First-principles data

B11 AuTi (P4/nmm, #129), Ni_Ti center, 1 in 16 / SG4 / density of states within about 0.4 eV of the Fermi level 0.722 states/eV per atom
cubic AlCoHfIr (F-43m, #216), neutral V_Ir center, 32-atom cell / r²SCAN / density of states within about 0.4 eV of the Fermi level 0.319 states/eV per atom / spin polarisation near the Fermi level 47.78 % / net spin moment of the cell 5.058 μB / largest spin moment on one atom 1.301 μB
monoclinic Ge₅Si₇Sn₄ (Cm, #8) / OFR2 / density of states within about 0.4 eV of the Fermi level 0.060 states/eV per atom
hexagonal AlBaGe (P6₃/mmc, #194), La_Ba center (site 1 of 2), 1 in 16 / HSE06 / density of states within about 0.4 eV of the Fermi level 0.379 states/eV per atom
orthorhombic SrZn (Pnma, #62) / HSE06 / density of states within about 0.4 eV of the Fermi level 0.727 states/eV per atom
NbVCo2 (P4/mmm), Fe substituting for Co, 1 in 16 / r²SCAN (remark: doubtful: the cell isn't fully relaxed) / density of states within about 0.4 eV of the Fermi level 0.676 states/eV per atom / spin polarisation near the Fermi level 49.99 % / net spin moment of the cell 30.01 μB / largest spin moment on one atom 1.789 μB
orthorhombic BiSi₂Ti₅ (Fmmm, #69), Pb_Si center, 1 in 8 / LDA / density of states within about 0.4 eV of the Fermi level 1.046 states/eV per atom
blue gold (AuIn₂), vanadium substitutional on Au, 1 in 8 / HISS / density of states within about 0.4 eV of the Fermi level 0.299 states/eV per atom / spin polarisation near the Fermi level 11.58 % / net spin moment of the cell 3.822 μB / largest spin moment on one atom 3.184 μB